| Formula | Case | Functional | Remark | Log10 of the rate constant of crossing the barrier in s⁻¹ (from the adsorbed state, 100 °C) | Log10 of the rate constant of crossing the barrier in s⁻¹ (from the adsorbed state, 200 °C) | Log10 of the rate constant of crossing the barrier in s⁻¹ (from the adsorbed state, 300 °C) | Log10 of the rate constant of crossing the barrier in s⁻¹ (from the adsorbed state, 400 °C) |
|---|---|---|---|---|---|---|---|
| α-cristobalite SiO2(101) with 4.9 single silanols per nm² | reaction O-W(NtBu)2(NMe2)* + H2O + H2O → O-W(NtBu)2(OH)* + HNMe2 + H2O (co-reactant's ligand exchange; following O-H* + W(NtBu)2(NMe2)2 → O-W(NtBu)2(NMe2)* + HNMe2; the grafted W is bonded to one O of the surface), 1.63 nm² cell | transition-state theory on r2SCAN+rVV10 | this method missed its lab check on barriers; the products lie above the transition state | 7.8 | 8.1 | 8.3 | 8.4 |